{"compound": "ordered Al2Sb0.5As0.5Bi", "space_group": "I-4", "method": "HSE06", "theoretical smallest direct gap [eV]": 1.124, "hole mass (harmonic mean over directions) [m_e]": 0.172}
{"compound": "Al1 Pt1 Sn1", "space_group": "F-43m", "method": "LDA", "lowest optical phonon at the zone centre (negative if imaginary) [cm⁻¹]": 168.6}
{"compound": "Hf2 N1 Zr1", "space_group": "Cmmm", "method": "r²SCAN", "lattice constant a [Å]": 4.860, "lattice constant b [Å]": 9.080, "lattice constant c [Å]": 3.199, "density [g/cm³]": 10.87, "mean distance to the nearest neighbour [Å]": 2.236}
{"compound": "ZrSi2O6", "space_group": "Cm", "system": "on the lattice of ZrTi2O6", "method": "GGA-PBEsol", "lowest optical phonon at the zone centre (negative if imaginary) [cm⁻¹]": -98.21, "mean electronic relative permittivity": 4.373, "long-wavelength refractive index (mean over directions)": 2.091}
{"compound": "Ag3 Cu3 Pt2", "space_group": "Fmmm", "method": "EAM (force field)", "elastic Debye temperature [K]": 267.5}
{"compound": "Bi2 S3", "space_group": "R-3c", "system": "+1.6% uniaxial strain along [0001], other dimensions held", "method": "rSCAN", "energy relative to the unstrained cell [meV/atom]": 1.410, "uniaxial stress, positive in tension [GPa]": 1.068}
{"compound": "ordered Ba0.5Sr2.5SiO5", "space_group": "Fmm2", "method": "SG4", "remark": "doubtful", "hole mass (harmonic mean over directions) [m_e]": 1.228}
{"compound": "ordered GeS0.5SeTe0.5", "space_group": "P3m1", "method": "r²SCAN", "density of states within about 0.2 eV of the Fermi level [states/eV per atom]": 0.321}
{"compound": "Cl6 Fr2 In1 Tl1", "space_group": "Fm-3m", "method": "PBEsol+SOC", "energy of formation [eV/atom]": -1.50}
{"compound": "Al3 As1 In4 P6", "space_group": "R3m", "method": "GGA-PBEsol", "lowest optical phonon at the zone centre (negative if imaginary) [cm⁻¹]": 33.50}
{"compound": "GaAlPN", "space_group": "P-4m2", "method": "LDA", "density of states within about 0.2 eV of the Fermi level [states/eV per atom]": 0.086}
{"compound": "Pd1 Y1", "space_group": "Cmcm", "system": "-1.2% uniaxial strain along [010]", "method": "MEAM (force field)", "energy relative to the unstrained cell [meV/atom]": 1.936, "uniaxial stress, positive in tension [GPa]": -2.403}
{"compound": "C2 Hf4 P1 Zn1", "space_group": "P-6m2", "method": "MACE-MPA-0 (machine-learned potential)", "lowest optical phonon at the zone centre (negative if imaginary) [cm⁻¹]": 56.61}
{"compound": "S1 Zn1", "space_group": "P3m1", "system": "+1% biaxial strain in the (11-20) plane", "method": "GGA-PBEsol", "energy relative to the unstrained cell [meV/atom]": 1.698, "mean in-plane stress, positive in tension [GPa]": 1.412}
{"compound": "TiSiO4", "space_group": "Pnc2", "method": "HSE06", "mean electron mass [m_e]": 1.92}
{"compound": "C2 Hf3", "space_group": "P-3m1", "method": "LDA", "theoretical band gap [eV]": 0.00}
{"compound": "TiHfSSe3", "space_group": "P3m1", "method": "rVV10", "elastic constant C33 [GPa]": 43.53, "elastic constant C44 [GPa]": 11.45, "Poisson's ratio (Hill average)": 0.239}
{"compound": "ordered AuTlI1.5Br2.5", "space_group": "P1", "system": "-1.5% biaxial strain in the (001) plane", "method": "rVV10", "lowest optical phonon at the zone centre (negative if imaginary) [cm⁻¹]": 22.48}
{"compound": "Ge1 Pd1 S4", "space_group": "P2/m", "system": "at 4 GPa", "method": "vdW-DF-C09", "remark": "without LO-TO splitting", "top optical phonon [cm-1]": 357}
{"compound": "YIrP2", "space_group": "I-4m2", "method": "HSE06", "lowest optical phonon at the zone centre (negative if imaginary) [cm⁻¹]": 130.3}
{"compound": "Zr3C", "space_group": "R-3c", "method": "HSE06", "remark": "doubtful: it includes the strain energy of another functional's geometry", "energy of formation [eV/atom]": -0.48}
{"compound": "Li6InSn", "space_group": "P-6m2", "method": "MACE-MPA-0 (machine-learned potential)", "elastic constant C44 [GPa]": 12.04, "Poisson's ratio (Hill average)": 0.284, "longitudinal speed of sound in a polycrystal [km/s]": 3.622, "transverse speed of sound in a polycrystal [km/s]": 1.988, "elastic Debye temperature [K]": 247.1}
{"compound": "ordered Mg0.5Hg0.5O", "space_group": "R-3m", "system": "+2.4% uniaxial strain along [0001]", "method": "rev-vdW-DF2", "volume [Å³/atom]": 13.7}
{"compound": "Mn1 Se1", "space_group": "Cmc2_1", "method": "optB88-vdW+U+SOC", "net moment [μB/atom]": 0.00}